First-principles data

We ran r2SCAN meta-GGA on a Zn atom (bonded to 4 O; 2.97 Å from the defect) at interstitial H (charge -1; as a hydroxyl; nearest metals Ga at 2.3 Å, Zn at 2.5 Å, Zn at 2.8 Å, Zn at 2.9 Å and Zn at 3.0 Å) in a-Ga-Zn-O (cation ratio Ga:Zn = 1:1) (remark: not checked against measurements; a learned potential made the glass; metals trap two of the electrons, and in HSE06 such forms are almost never as stable as charge +1; includes a lasting rearrangement of the glass; without the cell's charged background, about 0.2 eV higher per unit of positive charge; with the core hole its sign may differ) and found that its initial-state contribution to the Zn 1s binding energy shift from the average over Zn atoms in the defect-free film is -0.30 eV and its defect-induced initial-state shift in the Zn 1s binding energy of the same atom is 0.23 eV.
When a Zn atom (neighbours O at 1.86, 1.91, 1.98 and 2.11 Å; nearest metal Zn at 2.72 Å) in amorphous phase of In-Ga-Zn-O with 2:1:1 cation stoichiometry (defect-free, melt-quenched sample 3) is calculated with r2SCAN meta-GGA (remark: not checked against measurements; a learned potential made the glass), the initial-state contribution to the Zn 1s binding energy shift from the average over Zn atoms in the defect-free film is 0.06 eV.
When a Zn atom (neighbours O at 1.93, 2.09 and 2.12 Å; H at 1.62 Å; nearest metal Zn at 2.94 Å; 1.62 Å from the defect) at an O vacancy holding two H (charge 0; as two H on metals; the missing O was bonded to 1 In, 1 Ga and 2 Zn; nearest metals Ga at 1.9 Å, Zn at 2.1 Å, Zn at 2.1 Å, In at 2.4 Å and Zn at 3.3 Å) in amorphous In-Ga-Zn oxide (In:Ga:Zn = 2:1:3) is calculated with r2SCAN meta-GGA (remark: not checked against measurements; a learned potential made the glass; with the core hole its sign may differ), the initial-state contribution to the Zn 1s binding energy shift from the average over Zn atoms in the defect-free film is 0.94 eV and the defect-induced initial-state shift in the Zn 1s binding energy of the same atom is 0.41 eV.
When a Zn atom (neighbours O at 1.90, 1.95, 1.95 and 2.06 Å; nearest metal In at 2.99 Å) in amorphous In-Ga-Zn oxide (In:Ga:Zn = 5:1:3) (defect-free, quenched sample 3) is calculated with r2SCAN meta-GGA (remark: not checked against measurements; a learned potential made the glass), the initial-state contribution to the Zn 1s binding energy shift from the average over Zn atoms in the defect-free film is -0.11 eV.
We ran r2SCAN meta-GGA on a Zn atom (bonded to 5 O; 2.86 Å from the defect) at an O vacancy holding two H (charge 0; as two H on metals; the missing O was bonded to 2 In and 2 Zn; nearest metals Zn at 1.8 Å, In at 2.2 Å, In at 2.4 Å, Zn at 3.0 Å and Ga at 3.4 Å) in amorphous phase of In-Ga-Zn-O with 1:1:2 cation stoichiometry (remark: not checked against measurements; a learned potential made the glass; with the core hole its sign may differ) and found that its initial-state contribution to the Zn 1s binding energy shift from the average over Zn atoms in the defect-free film is -0.21 eV and its defect-induced initial-state shift in the Zn 1s binding energy of the same atom is 0.05 eV.
When a Zn atom (bonded to 4 O; 2.36 Å from the defect) at interstitial H (charge -1; as a hydroxyl; nearest metals Zn at 2.4 Å, Ga at 2.4 Å, Ga at 2.5 Å, Ga at 2.6 Å and In at 2.7 Å) in low-density amorphous InGaZnO4 (5.53 g/cm³) is calculated with r2SCAN meta-GGA (remark: not checked against measurements; a learned potential made the glass; metals trap two of the electrons, and in HSE06 such forms are almost never as stable as charge +1; includes a lasting rearrangement of the glass; without the cell's charged background, about 0.2 eV higher per unit of positive charge; with the core hole its sign may differ), the initial-state contribution to the Zn 1s binding energy shift from the average over Zn atoms in the defect-free film is 0.09 eV and the defect-induced initial-state shift in the Zn 1s binding energy of the same atom is -0.28 eV.
We ran r2SCAN meta-GGA on a Zn atom (bonded to 4 O; 3.45 Å from the defect) at an O vacancy holding one H (charge -1; as H on metal; the missing O was bonded to 1 Ga and 3 Zn; nearest metals Ga at 1.7 Å, Zn at 2.0 Å, Zn at 2.5 Å, Zn at 2.6 Å and Zn at 3.3 Å) in amorphous phase of In-Ga-Zn-O with 1:1:4 cation stoichiometry (remark: not checked against measurements; a learned potential made the glass; it may ionize in a larger cell; metals trap two of the electrons, and in HSE06 such forms are almost never as stable as charge +1; includes a lasting rearrangement of the glass; without the cell's charged background, about 0.2 eV higher per unit of positive charge; with the core hole its sign may differ) and found that its initial-state contribution to the Zn 1s binding energy shift from the average over Zn atoms in the defect-free film is -0.08 eV and its defect-induced initial-state shift in the Zn 1s binding energy of the same atom is 0.10 eV.
When a Zn atom (bonded to 4 O; 3.06 Å from the defect) at interstitial H (charge -1; as H on metal; nearest metals In at 1.8 Å, In at 2.1 Å, In at 2.7 Å, Zn at 3.1 Å and Zn at 3.4 Å) in a-In-Zn-O (cation ratio In:Zn = 2:1) is calculated with r2SCAN meta-GGA (remark: not checked against measurements; a learned potential made the glass; usually not the lowest form at this charge; without the cell's charged background, about 0.2 eV higher per unit of positive charge; with the core hole its sign may differ), the initial-state contribution to the Zn 1s binding energy shift from the average over Zn atoms in the defect-free film is 0.34 eV and the defect-induced initial-state shift in the Zn 1s binding energy of the same atom is 0.22 eV.
When a Zn atom (bonded to 4 O; 3.71 Å from the defect) at an O vacancy holding one H (charge -1; as H on metal; the missing O was bonded to 2 In and 2 Zn; nearest metals In at 1.3 Å, In at 1.7 Å, In at 2.8 Å, Zn at 3.8 Å and Ga at 3.8 Å) in amorphous phase of In-Ga-Zn-O with 3:1:2 cation stoichiometry is calculated with r2SCAN meta-GGA (remark: not checked against measurements; a learned potential made the glass; metals trap two of the electrons, and in HSE06 such forms are almost never as stable as charge +1; without the cell's charged background, about 0.2 eV higher per unit of positive charge; with the core hole its sign may differ), the initial-state contribution to the Zn 1s binding energy shift from the average over Zn atoms in the defect-free film is 0.23 eV and the defect-induced initial-state shift in the Zn 1s binding energy of the same atom is 0.19 eV.
We ran r2SCAN meta-GGA on a Zn atom (bonded to 4 O; 3.28 Å from the defect) at interstitial H (charge -1; as a hydroxyl; nearest metals Zn at 2.6 Å, In at 2.7 Å, In at 2.7 Å, In at 2.8 Å and Zn at 3.0 Å) in amorphous phase of In-Ga-Zn-O with 2:1:2 cation stoichiometry (remark: not checked against measurements; a learned potential made the glass; metals trap two of the electrons, and in HSE06 such forms are almost never as stable as charge +1; includes a lasting rearrangement of the glass; without the cell's charged background, about 0.2 eV higher per unit of positive charge; with the core hole its sign may differ) and found that its initial-state contribution to the Zn 1s binding energy shift from the average over Zn atoms in the defect-free film is 0.08 eV and its defect-induced initial-state shift in the Zn 1s binding energy of the same atom is 0.29 eV.
When a Zn atom (bonded to 5 O; 2.92 Å from the defect) at an O vacancy holding one H (charge +1; as H on metal; the missing O was bonded to 3 Ga; nearest metals Ga at 1.8 Å, Ga at 2.0 Å, Ga at 2.2 Å, Ga at 3.1 Å and Zn at 3.1 Å) in amorphous phase of In-Ga-Zn-O with 1:4:1 cation stoichiometry is calculated with r2SCAN meta-GGA (remark: not checked against measurements; a learned potential made the glass; without the cell's charged background, about 0.2 eV higher per unit of positive charge; with the core hole its sign may differ), the initial-state contribution to the Zn 1s binding energy shift from the average over Zn atoms in the defect-free film is -0.10 eV and the defect-induced initial-state shift in the Zn 1s binding energy of the same atom is 0.03 eV.
We ran r2SCAN meta-GGA on a Zn atom (bonded to 3 O; to 4 O without the defect; 2.01 Å from the defect) at an O vacancy (charge 0; the missing O was bonded to 1 Ga and 3 Zn; nearest metals Zn at 1.4 Å, Zn at 1.6 Å, Zn at 2.0 Å, Ga at 2.5 Å and Zn at 2.9 Å) in amorphous phase of In-Ga-Zn-O with 1:3:6 cation stoichiometry (remark: not checked against measurements; a learned potential made the glass; with the core hole its sign may differ) and found that its initial-state contribution to the Zn 1s binding energy shift from the average over Zn atoms in the defect-free film is 0.18 eV and its defect-induced initial-state shift in the Zn 1s binding energy of the same atom is 0.84 eV.
When a Zn atom (bonded to 4 O; 3.36 Å from the defect) at interstitial H (charge +1; as a hydroxyl; nearest metals Zn at 2.6 Å, Zn at 2.6 Å, In at 2.6 Å, Zn at 2.8 Å and Zn at 2.8 Å) in amorphous In-Ga-Zn oxide (In:Ga:Zn = 5:1:6) is calculated with r2SCAN meta-GGA (remark: not checked against measurements; a learned potential made the glass; includes a lasting rearrangement of the glass; without the cell's charged background, about 0.2 eV higher per unit of positive charge; with the core hole its sign may differ), the initial-state contribution to the Zn 1s binding energy shift from the average over Zn atoms in the defect-free film is -0.02 eV and the defect-induced initial-state shift in the Zn 1s binding energy of the same atom is -0.07 eV.
We ran r2SCAN meta-GGA on a Zn atom (bonded to 5 O; 3.23 Å from the defect) at interstitial H (charge -1; as H on metal; nearest metals Zn at 1.7 Å, In at 1.8 Å, Ga at 2.8 Å, In at 3.2 Å and Zn at 3.2 Å) in amorphous phase of In-Ga-Zn-O with 1:3:2 cation stoichiometry (remark: not checked against measurements; a learned potential made the glass; the structure isn't a minimum in HSE06; usually not the lowest form at this charge; without the cell's charged background, about 0.2 eV higher per unit of positive charge; with the core hole its sign may differ) and found that its initial-state contribution to the Zn 1s binding energy shift from the average over Zn atoms in the defect-free film is -0.71 eV and its defect-induced initial-state shift in the Zn 1s binding energy of the same atom is -0.07 eV.
When a Zn atom (bonded to 4 O; 3.83 Å from the defect) at interstitial H (charge +1; as a hydroxyl; nearest metals Zn at 2.5 Å, Zn at 2.5 Å, Zn at 2.6 Å, Zn at 2.6 Å and Zn at 2.6 Å) in a-In-Zn-O (cation ratio In:Zn = 1:3) is calculated with r2SCAN meta-GGA (remark: not checked against measurements; a learned potential made the glass; includes a lasting rearrangement of the glass; without the cell's charged background, about 0.2 eV higher per unit of positive charge; with the core hole its sign may differ), the initial-state contribution to the Zn 1s binding energy shift from the average over Zn atoms in the defect-free film is 0.14 eV and the defect-induced initial-state shift in the Zn 1s binding energy of the same atom is -0.07 eV.
We ran r2SCAN meta-GGA on a Zn atom (bonded to 4 O; 3.40 Å from the defect) at an O vacancy (charge 0; the missing O was bonded to 3 In and 1 Zn; nearest metals Zn at 1.8 Å, In at 2.1 Å, In at 2.6 Å, In at 2.7 Å and Ga at 3.1 Å) in amorphous phase of In-Ga-Zn-O with 4:2:3 cation stoichiometry (remark: not checked against measurements; a learned potential made the glass; with the core hole its sign may differ) and found that its initial-state contribution to the Zn 1s binding energy shift from the average over Zn atoms in the defect-free film is 0.07 eV and its defect-induced initial-state shift in the Zn 1s binding energy of the same atom is 0.06 eV.
We ran r2SCAN meta-GGA on a Zn atom (bonded to 4 O; 3.62 Å from the defect) at an O vacancy (charge 0; the missing O was bonded to 4 Zn; nearest metals Zn at 1.4 Å, Zn at 1.7 Å, Zn at 2.1 Å, Zn at 2.5 Å and Zn at 3.6 Å) in a-In-Zn-O (cation ratio In:Zn = 1:5) (remark: not checked against measurements; a learned potential made the glass; with the core hole its sign may differ) and found that its initial-state contribution to the Zn 1s binding energy shift from the average over Zn atoms in the defect-free film is 0.25 eV and its defect-induced initial-state shift in the Zn 1s binding energy of the same atom is -0.02 eV.
When a Zn atom (bonded to 4 O; 3.91 Å from the defect) at interstitial H (charge -1; as H on metal; nearest metals Ga at 1.6 Å, Zn at 2.0 Å, Zn at 2.8 Å, Zn at 2.9 Å and Zn at 3.1 Å) in a-Ga-Zn-O (cation ratio Ga:Zn = 1:5) is calculated with r2SCAN meta-GGA (remark: not checked against measurements; a learned potential made the glass; usually not the lowest form at this charge; includes a lasting rearrangement of the glass; without the cell's charged background, about 0.2 eV higher per unit of positive charge; with the core hole its sign may differ), the initial-state contribution to the Zn 1s binding energy shift from the average over Zn atoms in the defect-free film is -0.46 eV and the defect-induced initial-state shift in the Zn 1s binding energy of the same atom is -0.12 eV.
We ran r2SCAN meta-GGA on a Zn atom (bonded to 4 O; 3.72 Å from the defect) at an O vacancy holding one H (charge -1; as H on metal; the missing O was bonded to 2 Ga and 2 Zn; nearest metals Ga at 1.1 Å, Ga at 1.7 Å, Zn at 2.5 Å, Ga at 3.2 Å and Zn at 3.4 Å) in a-Ga-Zn-O (cation ratio Ga:Zn = 2:1) (remark: not checked against measurements; a learned potential made the glass; metals trap two of the electrons, and in HSE06 such forms are almost never as stable as charge +1; includes a lasting rearrangement of the glass; without the cell's charged background, about 0.2 eV higher per unit of positive charge; with the core hole its sign may differ) and found that its initial-state contribution to the Zn 1s binding energy shift from the average over Zn atoms in the defect-free film is 0.22 eV and its defect-induced initial-state shift in the Zn 1s binding energy of the same atom is 0.15 eV.
We ran r2SCAN meta-GGA on a Zn atom (bonded to 4 O; 3.42 Å from the defect) at interstitial H (charge -1; as H on metal; nearest metals Ga at 1.6 Å, Zn at 1.8 Å, Zn at 2.8 Å, Ga at 2.9 Å and Ga at 2.9 Å) in a-Ga-Zn-O (cation ratio Ga:Zn = 1:2) (remark: not checked against measurements; a learned potential made the glass; usually not the lowest form at this charge; without the cell's charged background, about 0.2 eV higher per unit of positive charge; with the core hole its sign may differ) and found that its initial-state contribution to the Zn 1s binding energy shift from the average over Zn atoms in the defect-free film is -0.40 eV and its defect-induced initial-state shift in the Zn 1s binding energy of the same atom is -0.02 eV.
We ran r2SCAN meta-GGA on a Zn atom (bonded to 4 O; 2.60 Å from the defect) at interstitial H (charge -1; as a hydroxyl; nearest metals Zn at 2.5 Å, Zn at 2.5 Å, Zn at 2.6 Å, Zn at 2.6 Å and In at 2.7 Å) in a-In-Zn-O (cation ratio In:Zn = 1:2) (remark: not checked against measurements; a learned potential made the glass; it may ionize in a larger cell; metals trap two of the electrons, and in HSE06 such forms are almost never as stable as charge +1; without the cell's charged background, about 0.2 eV higher per unit of positive charge; with the core hole its sign may differ) and found that its initial-state contribution to the Zn 1s binding energy shift from the average over Zn atoms in the defect-free film is -0.15 eV and its defect-induced initial-state shift in the Zn 1s binding energy of the same atom is -0.17 eV.
We ran r2SCAN meta-GGA on a Zn atom (bonded to 4 O; 2.66 Å from the defect) at interstitial H (charge +1; as a hydroxyl; nearest metals Zn at 2.5 Å, Zn at 2.6 Å, Zn at 2.6 Å, Zn at 2.7 Å and Zn at 2.7 Å) in a-In-Zn-O (cation ratio In:Zn = 1:1) (remark: not checked against measurements; a learned potential made the glass; the structure isn't a minimum in HSE06; includes a lasting rearrangement of the glass; without the cell's charged background, about 0.2 eV higher per unit of positive charge; with the core hole its sign may differ) and found that its initial-state contribution to the Zn 1s binding energy shift from the average over Zn atoms in the defect-free film is 0.48 eV and its defect-induced initial-state shift in the Zn 1s binding energy of the same atom is 0.26 eV.
We ran r2SCAN meta-GGA on a Zn atom (neighbours O at 1.88, 1.95 and 1.97 Å; H at 1.68 Å; nearest metal Zn at 2.88 Å; 1.68 Å from the defect) at an O vacancy holding one H (charge -1; as H on metal; the missing O was bonded to 3 In; nearest metals In at 1.8 Å, In at 2.0 Å, In at 2.5 Å, Zn at 2.6 Å and In at 3.6 Å) in amorphous phase of In-Ga-Zn-O with 3:1:1 cation stoichiometry (remark: not checked against measurements; a learned potential made the glass; metals trap two of the electrons, and in HSE06 such forms are almost never as stable as charge +1; without the cell's charged background, about 0.2 eV higher per unit of positive charge; with the core hole its sign may differ) and found that its initial-state contribution to the Zn 1s binding energy shift from the average over Zn atoms in the defect-free film is 0.02 eV and its defect-induced initial-state shift in the Zn 1s binding energy of the same atom is 0.20 eV.